| Crystal | Symmetry | System | Method | Remark | Surface energy γ [J/m²] |
|---|---|---|---|---|---|
| Cd<sub>7</sub>Mg<sub>16</sub>PbTe<sub>8</sub>Se<sub>16</sub> (010) | Pm | - | r2SCAN | - | 0.29 |
| CaGa2B2O7 | Cmcm | (111) surface | r2SCAN | - | 1.03 |
| ScNiZn | Cmcm | (011) surface, no spin | r2SCAN+rVV10 | - | 1.77 |
| W<sub>7</sub>Ti<sub>8</sub>Tl<sub>8</sub>SeO<sub>40</sub>F<sub>8</sub> (110) | C2 | - | r2SCAN | - | 0.51 |
| InAg (210) | Pnma | - | RPBE | - | 0.29 |
| GdLi<sub>3</sub>As<sub>2</sub> (0001) | P-3m1 | - | r2SCAN | may be polar | 0.85 |
| WTa (111) | Fd-3m | - | r2SCAN | - | 3.44 |
| ZnCd<sub>2</sub>Se<sub>3</sub> (100) | Imm2 | - | r2SCAN+rVV10 | - | 0.48 |
| SnAlCuSe<sub>4</sub> (101) | I-4 | - | r2SCAN+rVV10 | may be polar | 0.66 |
| Bi3ScS6 | R-3 | (10-10) surface | r2SCAN+rVV10 | - | 0.48 |
| Zn<sub>5</sub>Au<sub>5</sub>Ca<sub>2</sub> (112) | Pmmm | - | r2SCAN | - | 1.01 |
| AlCuFe (110) | P4/nmm | - | r2SCAN | - | 1.68 |
| Ti<sub>8</sub>C<sub>4</sub>N<sub>3</sub> (010) | C2/m | - | r2SCAN | - | 1.77 |
| Bi<sub>2</sub>P<sub>4</sub>O<sub>13</sub> (110) | C2/c | - | r2SCAN | - | 0.32 |
| Y<sub>2</sub>CI<sub>2</sub> (0001) | P-3m1 | - | r2SCAN+rVV10 | - | 0.13 |
| hafnium triselenide (10-3) | P2<sub>1</sub>/m | - | r2SCAN+D4 | - | 0.24 |
| KSrTa2O6 | P4/mmm | (101) surface | PBEsol | - | 1.33 |
| AgIr<sub>7</sub>Co<sub>24</sub>Sc<sub>16</sub> (11-1) | C2/m | - | r2SCAN | - | 2.12 |
| Nb<sub>2</sub>S (001) | P4/nmm | - | r2SCAN | - | 0.11 |
| Ti3Ga3C5 | P63/mmc | (0001) surface | r2SCAN | - | 0.61 |
| ordered MgSn<sub>0.5</sub>Ge<sub>0.5</sub>N<sub>2</sub> (120) | Pmn2<sub>1</sub> | - | r2SCAN | - | 1.69 |
| Zn<sub>16</sub>Pr<sub>2</sub>Li (0001) | R3m | - | r2SCAN | - | 1.07 |
| Mg4GeN4 | P-1 | (101) surface | r2SCAN | - | 1.64 |
| Ba3Nb4O12 | Im-3m | (100) surface | r2SCAN+rVV10 | - | 1.24 |